DFT results

Hf₂ZrS₆ in P3̄m1, #164
functional: r2SCAN
theoretical band-gap energy: 1.1 eV

NbMo3S8 in Imm2, +1% biaxial strain in the (001) plane, other dimensions held
functional: PBE+D3(BJ)
strain-induced change in total energy: 1.314 meV per atom
average in-plane stress (tensile positive): 1.458 GPa

Zn₃Mg₄O₇ in R3̄m, #166
functional: r2SCAN
harmonic average of the effective mass of holes over crystal directions: 1.314 m₀

Ta₃Zr₂HfN₆ in Pmm2, #25
functional: PBE
a-axis lattice constant: 3.172 Å
unit-cell edge length b: 4.492 Å
length of lattice vector c: 9.561 Å
calculated density: 12.04 g/cm³
mean nearest-neighbour distance: 2.227 Å
minimum first-shell distance around Ta: 2.187 Å

ordered PbZr₀.₅Ti₀.₅O₃ in Pmm2, #25, initial symmetry Pmm2
functional: PBEsol+U
min. optical phonon freq. at Γ (imag. as negative): 40.46 cm⁻¹

GaPb in I4̄m2, #119
functional: RPBE
electronic DOS in a window of about ±0.2 eV centered on the Fermi energy: 0.591 states/eV per atom
average band velocity magnitude at E_F: 10.23 10⁵ m/s

ordered CdS₀.₂Se₀.₄Te₀.₄ in R3m, #160, +0.5% [0001] uniaxial strain
functional: Stillinger-Weber (force field)
cell volume per atom: 30 Å3/atom

Al3P2As in P3m1
functional: PBE
conduction-band effective mass: 0.33 m₀

GeGa₂Sb₂Te₇ in P3m1, #156
functional: rVV10
enthalpy of formation: -0.1 eV/atom

cubic double perovskite BiYBa₂O₆, in the Ba₂YNbO₆ lattice
functional: PBE
min. optical phonon freq. at Γ (imag. as negative): -129.1 cm⁻¹
orientationally averaged electronic relative permittivity ε_r,∞: 4.686
direction-averaged n(0): 2.165
double refraction (n_e − n_o): 0.000

AlIn₂P₂As in Imm2, #44, -3% strain along the [010] axis, no transverse cell relaxation
functional: PBE
theoretical band-gap energy: 1.1 eV

Ti₄MgCoO₈ in F4̄3m, #216
functional: AM05
remark: doubtful: it includes the strain energy of another functional's geometry
enthalpy of formation: -2.6 eV/atom

ordered SnPtS₃.₅Se₀.₅ in P3m1, #156, -0.75% (0001) biaxial strain
functional: PBE+D3(BJ)
theoretical minimum direct band gap: 1.327 eV

BiLiPd₂ in Fm3̄m, #225
functional: LDA
electronic DOS in a window of about ±0.4 eV centered on the Fermi energy: 0.446 states/eV per atom

LaIn2Sn in P4/mmm
functional: PBE
cell volume per atom: 28 Å3/atom

NbSiC₂ in P3m1, #156, -0.8% (0001) biaxial strain
functional: PET-OMat-S (machine-learned potential)
cell volume per atom: 12 Å3/atom

HfKCsF₆ in P3m1, #156, -1.2% (0001) biaxial strain
functional: PET-OMat-S (machine-learned potential)
cell volume per atom: 19 Å3/atom

Al₅NP₄ in Imm2, #44, +0.8% [010] uniaxial strain
functional: GFN1-xTB (tight binding)
cell volume per atom: 20 Å3/atom

ordered GeS₁.₅Se₀.₅ in P3m1, #156, in the Ti₂S₃Se lattice
functional: rev-vdW-DF2
theoretical band-gap energy: 0.0 eV

Sn4PbSi3 in Pmm2
functional: LAK
remark: doubtful
electronic DOS in a window of about ±0.2 eV centered on the Fermi energy: 0.046 states/eV per atom

LaLuO₃ (lanthanum lutetium oxide) in P2₁/m, #11, +1.2% (100) biaxial strain
functional: PBE+D3
theoretical minimum direct band gap: 4.015 eV
expt.: unstrained LaLuO3 (perovskite, Pnma): optical gap = 5.6 eV

ordered Y₃Sc₀.₅In₀.₅N₄ in P2/m, #10
functional: optB88-vdW
theoretical band-gap energy: 0.5 eV

Cu₂CdAuCe₄ in Pmmm, #47
functional: PBE
a-axis lattice constant: 4.270 Å
unit-cell edge length b: 6.466 Å
length of lattice vector c: 6.549 Å
calculated density: 9.156 g/cm³
mean nearest-neighbour distance: 2.963 Å

BiSnSbSe₄ in I4̄m2, #119
functional: PET-OMAD-S+D3(BJ) (machine-learned potential)
min. optical phonon freq. at Γ (imag. as negative): -98.67 cm⁻¹

Ni₃Fe₂Mn in P2/m, #10
functional: PW91
remark: doubtful: it includes the strain energy of another functional's geometry
enthalpy of formation: 0.0 eV/atom

Zr₃Hf₂CN₄ in R3̄m, #166, -1% (0001) biaxial strain
functional: PBEsol
theoretical band-gap energy: 0.0 eV

2H-barium manganite in P6₃/mmc, #194
functional: rSCAN
remark: not the ground state
theoretical band-gap energy: 1.3 eV

PtFeLu in Imma, #74
functional: r2SCAN
total magnetic moment per atom: 0.8 μB per atom

Al₂GaB₃N₆ in Cm, #8, +0.75% [010] uniaxial strain
functional: SevenNet-l3i5+D3(BJ) (machine-learned potential)
strain-induced change in total energy: 0.739 meV per atom
uniaxial stress (tension positive): 3.481 GPa

Ga₂AsN in Cm, #8
functional: PBE
remark: doubtful: it includes the strain energy of another functional's geometry
enthalpy of formation: -0.2 eV/atom

SrLi2Si2 in I4/mmm
functional: PBE
cell volume per atom: 21 Å3/atom

Nb₂CuNaO₆ in R3, #146
functional: MACE-MPA-0 (machine-learned potential)
stiffness matrix element C44: 35.71 GPa